Relaxed structures from a DFT study of Ru(acac)3 adsorbed on Ru(10-15) precovered with 5.9 Al per nm²

They can include metastable forms and reference structures, such as a clean host or a free molecule. Learned potentials proposed many of the starting structures, and made any amorphous part.

A slab (Al10C15H21O6Ru101), relaxed in rev-vdW-DF2 with the first 50 atoms held:
153
Lattice="14.2115 0 0 -6.4626 11.9131 0 0 0 27.5" pbc="T T F"
Ru 7.378 0.919 6
Ru 6.086 3.301 6
Ru 4.793 5.684 6
Ru 3.501 8.067 6
Ru 2.208 10.449 6
Ru 0.273 0.148 6.134
Ru -1.02 2.53 6.134
Ru -2.312 4.913 6.134
Ru -3.605 7.296 6.134
Ru -4.897 9.678 6.134
Ru 4.793 1.058 6.803
Ru 3.501 3.441 6.803
Ru 2.208 5.824 6.803
Ru 0.916 8.206 6.803
Ru -0.377 10.589 6.803
Ru 11.899 0.287 6.937
Ru 10.607 2.67 6.937
Ru 9.314 5.053 6.937
Ru 8.022 7.435 6.937
Ru 6.729 9.818 6.937
Ru 2.208 1.198 7.607
Ru 0.916 3.581 7.607
Ru -0.377 5.963 7.607
Ru -1.669 8.346 7.607
Ru -2.962 10.729 7.607
Ru 9.314 0.427 7.741
Ru 8.022 2.81 7.741
Ru 6.729 5.192 7.741
Ru 5.437 7.575 7.741
Ru 4.144 9.957 7.741
Ru -0.377 1.338 8.41
Ru -1.669 3.72 8.41
Ru -2.962 6.103 8.41
Ru -4.254 8.485 8.41
Ru -5.547 10.868 8.41
Ru 6.729 0.567 8.544
Ru 5.437 2.949 8.544
Ru 4.144 5.332 8.544
Ru 2.852 7.714 8.544
Ru 1.559 10.097 8.544
Ru 11.25 1.477 9.214
Ru 9.957 3.86 9.214
Ru 8.665 6.242 9.214
Ru 7.372 8.625 9.214
Ru 6.08 11.008 9.214
Ru 4.144 0.706 9.348
Ru 2.852 3.089 9.348
Ru 1.559 5.471 9.348
Ru 0.267 7.854 9.348
Ru -1.026 10.237 9.348
Ru 8.65 1.602 10.01
Ru 7.347 3.983 10.001
Ru 6.051 6.377 10.012
Ru 4.766 8.762 10.013
Ru 3.481 11.133 10.012
Ru 1.563 0.846 10.143
Ru 0.273 3.23 10.144
Ru -1.018 5.613 10.142
Ru -2.314 7.997 10.146
Ru -3.608 10.379 10.145
Ru 6.078 1.754 10.816
Ru 4.784 4.141 10.813
Ru 3.498 6.527 10.822
Ru 2.199 8.895 10.82
Ru 0.9 11.286 10.819
Ru 13.164 0.975 10.952
Ru 11.871 3.362 10.958
Ru 10.587 5.74 10.957
Ru 9.287 8.119 10.962
Ru 7.997 10.498 10.952
Ru 3.498 1.901 11.579
Ru 2.207 4.28 11.584
Ru 8.001 5.877 11.649
Ru 0.914 6.667 11.577
Ru -0.389 9.044 11.583
Ru -1.672 11.428 11.578
Ru 10.583 1.09 11.705
Ru 9.291 3.503 11.651
Ru 6.696 8.265 11.686
Ru 5.378 10.653 11.744
Ru 0.852 2.001 12.424
Ru -0.442 4.384 12.434
Ru -1.726 6.77 12.427
Ru -3.031 9.152 12.437
Ru -4.316 11.541 12.437
Ru 5.418 5.995 12.549
Ru 2.797 10.793 12.495
Ru 7.967 1.241 12.569
Ru 6.676 3.617 12.578
Ru 4.093 8.373 12.652
Ru 7.383 11.704 13.146
Ru 12.546 2.188 13.164
Ru 11.253 4.57 13.173
Ru 9.98 6.942 13.171
Ru 8.678 9.336 13.174
Ru 5.462 1.427 13.306
Ru 4.179 3.78 13.295
Ru 2.855 6.138 13.335
Ru 1.572 8.609 13.345
Ru 0.257 10.968 13.302
Al 10.027 2.395 13.849
Al 7.527 7.119 13.849
Al 8.746 4.744 13.871
Al 6.218 9.511 13.949
Al 2.903 1.57 14.043
Al 1.608 3.934 14.023
Al 0.3 6.338 14.018
Al -0.996 8.714 14.035
Al -2.286 11.104 14.039
Al 11.494 0.096 14.184
C 4.036 8.406 14.856
C 2.713 9.055 15.172
H 3.274 6.326 15.253
H 5.076 6.532 15.324
O 3.597 11.357 15.251
H -0.329 2.046 15.362
O 5.174 9.187 15.404
C 4.123 7.04 15.517
H 0.786 11.31 15.554
C 2.733 10.42 15.697
H 2.119 8.452 15.876
O 12.198 0.155 16.154
C 1.513 10.992 16.345
C -0.601 2.035 16.439
H -1.447 2.731 16.554
H 3.977 7.152 16.608
C 13.197 0.662 16.84
Ru 4.602 10.558 16.909
H 1.76 11.895 16.918
H 0.256 2.394 17.024
H 1.007 10.251 16.98
O 3.597 9.06 17.892
C 7.374 11.901 17.875
O 10.506 0.074 18.224
O 5.966 9.984 18.242
H 0.498 0.489 18.293
C 7.037 10.659 18.458
H 8.559 9.232 18.919
H 1.775 7.538 18.979
C 3.061 9.252 19.041
C 3.403 11.737 19.305
C 7.986 10.019 19.435
H 8.875 1.696 19.619
C 2.501 7.999 19.667
C 2.947 10.474 19.726
H 3.314 7.272 19.812
H -5.514 10.744 19.849
C 9.582 1.039 20.15
H 7.422 9.54 20.247
H 10.508 1.613 20.294
H 2.014 8.195 20.629
H 2.437 10.44 20.687
H 9.156 0.775 21.125

A slab (Al10C15H21O6Ru101), relaxed in rev-vdW-DF2 with the first 50 atoms held:
153
Lattice="14.2115 0 0 -6.4626 11.9131 0 0 0 27.5" pbc="T T F"
Ru 7.378 0.919 6
Ru 6.086 3.301 6
Ru 4.793 5.684 6
Ru 3.501 8.067 6
Ru 2.208 10.449 6
Ru 0.273 0.148 6.134
Ru -1.02 2.53 6.134
Ru -2.312 4.913 6.134
Ru -3.605 7.296 6.134
Ru -4.897 9.678 6.134
Ru 4.793 1.058 6.803
Ru 3.501 3.441 6.803
Ru 2.208 5.824 6.803
Ru 0.916 8.206 6.803
Ru -0.377 10.589 6.803
Ru 11.899 0.287 6.937
Ru 10.607 2.67 6.937
Ru 9.314 5.053 6.937
Ru 8.022 7.435 6.937
Ru 6.729 9.818 6.937
Ru 2.208 1.198 7.607
Ru 0.916 3.581 7.607
Ru -0.377 5.963 7.607
Ru -1.669 8.346 7.607
Ru -2.962 10.729 7.607
Ru 9.314 0.427 7.741
Ru 8.022 2.81 7.741
Ru 6.729 5.192 7.741
Ru 5.437 7.575 7.741
Ru 4.144 9.957 7.741
Ru -0.377 1.338 8.41
Ru -1.669 3.72 8.41
Ru -2.962 6.103 8.41
Ru -4.254 8.485 8.41
Ru -5.547 10.868 8.41
Ru 6.729 0.567 8.544
Ru 5.437 2.949 8.544
Ru 4.144 5.332 8.544
Ru 2.852 7.714 8.544
Ru 1.559 10.097 8.544
Ru 11.25 1.477 9.214
Ru 9.957 3.86 9.214
Ru 8.665 6.242 9.214
Ru 7.372 8.625 9.214
Ru 6.08 11.008 9.214
Ru 4.144 0.706 9.348
Ru 2.852 3.089 9.348
Ru 1.559 5.471 9.348
Ru 0.267 7.854 9.348
Ru -1.026 10.237 9.348
Ru 8.637 1.605 10.001
Ru 7.35 3.99 10.005
Ru 6.057 6.379 10.012
Ru 4.768 8.752 10.008
Ru 3.474 11.128 10.012
Ru 1.563 0.846 10.146
Ru 0.273 3.23 10.146
Ru -1.021 5.616 10.145
Ru -2.315 7.996 10.146
Ru -3.608 10.379 10.145
Ru 6.076 1.756 10.818
Ru 4.78 4.13 10.813
Ru 3.479 6.526 10.821
Ru 2.207 8.906 10.824
Ru 0.908 11.284 10.816
Ru 13.163 0.974 10.964
Ru 11.878 3.362 10.958
Ru 10.581 5.738 10.961
Ru 9.287 8.119 10.959
Ru 7.995 10.51 10.957
Ru 10.582 1.12 11.649
Ru 3.497 1.899 11.58
Ru 2.199 4.279 11.583
Ru 0.914 6.663 11.577
Ru -0.382 9.049 11.587
Ru -1.669 11.429 11.576
Ru 9.294 3.496 11.652
Ru 7.983 5.882 11.686
Ru 6.682 8.248 11.727
Ru 5.408 10.639 11.69
Ru 0.85 2.002 12.436
Ru -0.436 4.392 12.429
Ru -1.741 6.768 12.44
Ru -3.028 9.152 12.429
Ru -4.312 11.532 12.436
Ru 5.391 5.988 12.5
Ru 7.965 1.24 12.58
Ru 6.681 3.622 12.569
Ru 2.81 10.802 12.552
Ru 4.087 8.405 12.651
Ru 12.552 2.196 13.171
Ru 11.258 4.56 13.175
Ru 9.961 6.945 13.175
Ru 8.665 9.326 13.156
Ru 7.388 11.719 13.175
Ru 5.467 1.422 13.308
Ru 4.172 3.769 13.301
Ru 2.922 6.155 13.344
Ru 1.531 8.572 13.337
Ru 0.279 10.97 13.298
Al 11.359 0.044 13.854
Al 10.036 2.361 13.872
Al 8.778 4.724 13.861
Al 2.893 1.559 14.041
Al 1.602 3.944 14.037
Al 0.315 6.32 14.018
Al 7.508 7.134 13.958
Al -1.005 8.724 14.031
Al 6.211 9.575 13.979
Al -2.261 11.113 14.035
C 4.106 8.344 14.854
C 4.05 6.865 15.119
H 1.916 8.695 15.259
O 6.527 6.506 15.415
O 5.327 8.93 15.43
H 2.996 10.162 15.356
C 2.956 9.079 15.523
H 4.958 4.118 15.559
H -3.842 8.844 15.649
C 5.229 6.233 15.744
H 3.208 6.609 15.785
C 5.051 4.884 16.368
O 7.873 8.529 16.462
H 2.973 8.88 16.612
C -4.079 9.096 16.701
H -4.345 10.165 16.713
H 5.926 4.614 16.974
H 4.141 4.848 16.98
Ru 6.093 7.776 17.038
C 8.954 8.281 17.135
H -3.194 8.921 17.325
O 4.278 7.264 17.921
C 9.097 7.336 18.155
O 6.185 9.284 18.337
O 6.85 6.554 18.448
H 10.101 7.226 18.563
C 8.1 6.519 18.724
H 1.756 7.126 18.65
C 3.776 7.762 18.987
H 8.465 4.488 19.29
C 5.422 9.576 19.327
C 2.512 7.08 19.449
H 5.802 11.678 19.433
H 2.719 6.015 19.636
C 4.276 8.864 19.695
C 8.483 5.487 19.754
C 5.851 10.799 20.092
H 9.487 5.662 20.157
H 2.103 7.535 20.359
H 6.899 10.689 20.408
H 7.748 5.484 20.57
H 3.725 9.203 20.571
H 5.219 10.973 20.97

A slab (Al10C15H21O6Ru101), relaxed in rev-vdW-DF2 with the first 50 atoms held:
153
Lattice="14.2115 0 0 -6.4626 11.9131 0 0 0 27.5" pbc="T T F"
Ru 7.378 0.919 6
Ru 6.086 3.301 6
Ru 4.793 5.684 6
Ru 3.501 8.067 6
Ru 2.208 10.449 6
Ru 0.273 0.148 6.134
Ru -1.02 2.53 6.134
Ru -2.312 4.913 6.134
Ru -3.605 7.296 6.134
Ru -4.897 9.678 6.134
Ru 4.793 1.058 6.803
Ru 3.501 3.441 6.803
Ru 2.208 5.824 6.803
Ru 0.916 8.206 6.803
Ru -0.377 10.589 6.803
Ru 11.899 0.287 6.937
Ru 10.607 2.67 6.937
Ru 9.314 5.053 6.937
Ru 8.022 7.435 6.937
Ru 6.729 9.818 6.937
Ru 2.208 1.198 7.607
Ru 0.916 3.581 7.607
Ru -0.377 5.963 7.607
Ru -1.669 8.346 7.607
Ru -2.962 10.729 7.607
Ru 9.314 0.427 7.741
Ru 8.022 2.81 7.741
Ru 6.729 5.192 7.741
Ru 5.437 7.575 7.741
Ru 4.144 9.957 7.741
Ru -0.377 1.338 8.41
Ru -1.669 3.72 8.41
Ru -2.962 6.103 8.41
Ru -4.254 8.485 8.41
Ru -5.547 10.868 8.41
Ru 6.729 0.567 8.544
Ru 5.437 2.949 8.544
Ru 4.144 5.332 8.544
Ru 2.852 7.714 8.544
Ru 1.559 10.097 8.544
Ru 11.25 1.477 9.214
Ru 9.957 3.86 9.214
Ru 8.665 6.242 9.214
Ru 7.372 8.625 9.214
Ru 6.08 11.008 9.214
Ru 4.144 0.706 9.348
Ru 2.852 3.089 9.348
Ru 1.559 5.471 9.348
Ru 0.267 7.854 9.348
Ru -1.026 10.237 9.348
Ru 8.639 1.609 10.016
Ru 7.354 3.982 10.002
Ru 6.056 6.364 10.011
Ru 4.759 8.752 10.002
Ru 3.467 11.14 10.008
Ru 1.565 0.849 10.142
Ru 0.273 3.231 10.145
Ru -1.02 5.613 10.144
Ru -2.313 7.994 10.144
Ru -3.607 10.377 10.142
Ru 6.078 1.757 10.815
Ru 4.791 4.144 10.82
Ru 3.491 6.519 10.817
Ru 2.198 8.908 10.821
Ru 0.912 11.297 10.826
Ru 13.161 0.971 10.959
Ru 11.873 3.353 10.957
Ru 10.579 5.741 10.958
Ru 9.284 8.121 10.959
Ru 7.999 10.508 10.957
Ru 3.493 1.895 11.581
Ru 2.208 4.282 11.589
Ru 0.918 6.662 11.576
Ru 6.704 8.266 11.649
Ru -0.38 9.046 11.581
Ru -1.678 11.414 11.571
Ru 10.562 1.112 11.691
Ru 9.27 3.488 11.721
Ru 7.991 5.869 11.685
Ru 5.413 10.644 11.65
Ru 0.849 2 12.434
Ru -0.433 4.387 12.43
Ru -1.726 6.769 12.433
Ru -3.029 9.148 12.428
Ru -4.321 11.533 12.426
Ru 6.671 3.643 12.61
Ru 5.392 6.038 12.559
Ru 4.083 8.392 12.581
Ru 2.802 10.771 12.578
Ru 7.927 1.269 12.667
Ru 11.277 4.564 13.15
Ru 12.565 2.182 13.164
Ru 9.976 6.963 13.169
Ru 8.669 9.335 13.171
Ru 7.381 11.707 13.173
Ru 5.401 1.34 13.32
Ru 4.132 3.81 13.341
Ru 2.868 6.204 13.303
Ru 1.586 8.566 13.308
Ru 0.281 10.886 13.31
Al 10.142 2.378 13.945
Al 7.462 7.17 13.86
Al 6.16 9.507 13.869
Al 4.908 11.869 13.854
Al 2.865 1.556 14.024
Al 1.591 3.959 14.037
Al 8.857 4.833 13.951
Al 0.325 6.343 14.035
Al -0.991 8.694 14.045
Al -2.3 11.061 14.03
C 7.154 1.93 14.73
C 6.874 3.419 14.757
H 4.887 4.539 14.945
H 6.189 1.391 15.078
O 8.013 4.092 15.363
C 5.623 3.863 15.518
O 9.478 1.719 15.571
H 1.374 11.22 15.559
C 8.157 1.41 15.727
H -1.239 4.298 15.812
H 5.086 3.041 16.003
H 5.915 4.598 16.29
C 7.899 0.08 16.361
O 10.461 3.948 16.591
C -1.512 4.578 16.847
H -1.815 5.636 16.817
H 6.951 0.087 16.914
Ru 8.732 3.024 17.038
H 2.259 11.717 17.033
C 11.537 3.733 17.275
H -0.64 4.455 17.5
O 6.891 2.353 17.748
H 4.293 2.042 18.152
C 11.693 2.8 18.307
O 8.521 4.579 18.265
O 9.476 1.914 18.541
H 12.69 2.733 18.74
C 6.201 2.857 18.7
C 10.715 1.956 18.867
C 4.951 2.082 19.035
C 7.614 4.839 19.136
H 7.808 6.969 19.174
H 5.219 1.045 19.286
C 6.496 4.04 19.394
H 4.579 11.873 19.566
H 4.399 2.527 19.871
C 7.832 6.128 19.882
C 11.103 0.988 19.956
H 5.804 4.366 20.167
H 12.12 1.164 20.322
H 8.83 6.122 20.345
H 7.071 6.286 20.654
H 10.391 1.062 20.79

A slab (Al10C15H21O6Ru101), relaxed in rev-vdW-DF2 with the first 50 atoms held:
153
Lattice="14.2115 0 0 -6.4626 11.9131 0 0 0 27.5" pbc="T T F"
Ru 7.378 0.919 6
Ru 6.086 3.301 6
Ru 4.793 5.684 6
Ru 3.501 8.067 6
Ru 2.208 10.449 6
Ru 0.273 0.148 6.134
Ru -1.02 2.53 6.134
Ru -2.312 4.913 6.134
Ru -3.605 7.296 6.134
Ru -4.897 9.678 6.134
Ru 4.793 1.058 6.803
Ru 3.501 3.441 6.803
Ru 2.208 5.824 6.803
Ru 0.916 8.206 6.803
Ru -0.377 10.589 6.803
Ru 11.899 0.287 6.937
Ru 10.607 2.67 6.937
Ru 9.314 5.053 6.937
Ru 8.022 7.435 6.937
Ru 6.729 9.818 6.937
Ru 2.208 1.198 7.607
Ru 0.916 3.581 7.607
Ru -0.377 5.963 7.607
Ru -1.669 8.346 7.607
Ru -2.962 10.729 7.607
Ru 9.314 0.427 7.741
Ru 8.022 2.81 7.741
Ru 6.729 5.192 7.741
Ru 5.437 7.575 7.741
Ru 4.144 9.957 7.741
Ru -0.377 1.338 8.41
Ru -1.669 3.72 8.41
Ru -2.962 6.103 8.41
Ru -4.254 8.485 8.41
Ru -5.547 10.868 8.41
Ru 6.729 0.567 8.544
Ru 5.437 2.949 8.544
Ru 4.144 5.332 8.544
Ru 2.852 7.714 8.544
Ru 1.559 10.097 8.544
Ru 11.25 1.477 9.214
Ru 9.957 3.86 9.214
Ru 8.665 6.242 9.214
Ru 7.372 8.625 9.214
Ru 6.08 11.008 9.214
Ru 4.144 0.706 9.348
Ru 2.852 3.089 9.348
Ru 1.559 5.471 9.348
Ru 0.267 7.854 9.348
Ru -1.026 10.237 9.348
Ru 8.632 1.603 10.01
Ru 7.349 3.983 10.011
Ru 6.055 6.371 10.008
Ru 4.761 8.748 10.006
Ru 3.469 11.136 10.001
Ru 1.56 0.855 10.134
Ru 0.272 3.228 10.138
Ru -1.019 5.606 10.121
Ru -2.305 8.002 10.12
Ru -3.607 10.384 10.131
Ru 6.076 1.756 10.815
Ru 4.789 4.14 10.822
Ru 3.489 6.523 10.815
Ru 2.197 8.908 10.805
Ru 0.908 11.285 10.812
Ru 13.165 0.978 10.968
Ru 11.877 3.361 10.966
Ru 10.574 5.737 10.955
Ru 9.289 8.122 10.964
Ru 8.004 10.507 10.965
Ru 3.493 1.901 11.57
Ru 2.207 4.283 11.578
Ru 0.897 6.665 11.586
Ru -1.677 11.416 11.593
Ru 10.578 1.112 11.66
Ru 9.287 3.495 11.665
Ru 7.994 5.878 11.658
Ru 6.704 8.264 11.659
Ru -0.372 9.035 11.666
Ru 5.406 10.649 11.658
Ru 0.856 2.01 12.431
Ru -0.442 4.392 12.423
Ru -1.707 6.768 12.364
Ru -3 9.18 12.403
Ru -4.318 11.558 12.412
Ru 2.841 10.799 12.517
Ru 7.941 1.21 12.587
Ru 6.671 3.612 12.591
Ru 5.385 6.007 12.584
Ru 4.074 8.381 12.573
Ru 12.548 2.192 13.182
Ru 11.253 4.566 13.182
Ru 9.949 6.937 13.208
Ru 8.673 9.331 13.18
Ru 7.384 11.711 13.178
Ru 5.42 1.411 13.297
Ru 4.164 3.805 13.311
Ru 2.872 6.168 13.29
Ru 1.631 8.581 13.395
Ru 0.229 10.925 13.365
Al 11.379 0.01 13.861
Al 10.03 2.36 13.871
Al 8.741 4.744 13.878
Al 7.458 7.129 13.877
Al 6.158 9.506 13.858
Al 2.895 1.608 14.031
Al 1.588 3.977 14.033
Al 0.185 6.362 14.06
Al -2.379 11.018 14.069
Al -2.239 7.979 14.469
C 1.473 9.5 15.402
O 0.404 10.39 15.356
H -5.417 11.104 15.52
H 2.923 11.086 15.502
C 1.247 8.103 15.606
C -0.027 7.353 15.865
O -1.207 8.214 15.926
H 3.584 9.467 15.889
O -2.823 10.707 15.861
H 2.124 7.575 15.998
C 2.711 10.126 15.999
C -5.038 11.3 16.543
C -3.586 11.612 16.521
H 5.506 2.906 16.733
Ru -1.04 10.119 16.839
H 0.835 0.193 16.998
C 3.43 0.805 17.124
H -0.885 5.805 17.106
H 0.895 5.815 17.085
C 0.001 6.458 17.095
H 2.518 10.322 17.066
H -5.181 10.367 17.114
C 4.821 1.013 17.418
O 5.683 0.075 17.477
H 2.738 1.563 17.499
C 5.311 2.4 17.698
H 0.006 7.051 18.024
O 0.496 9.6 18.01
H 4.557 2.998 18.23
O -2.422 9.712 18.228
H 6.248 2.369 18.268
C 0.366 9.312 19.256
C -2.14 9.336 19.426
H 2.255 8.314 19.452
H -3.937 8.252 19.85
C -0.848 9.168 19.948
H 2.271 10.013 19.949
C 1.673 9.089 19.973
C -3.346 9.071 20.288
H -3.991 9.962 20.308
H 1.525 8.787 21.016
H -0.779 8.881 20.997
H -3.07 8.802 21.314
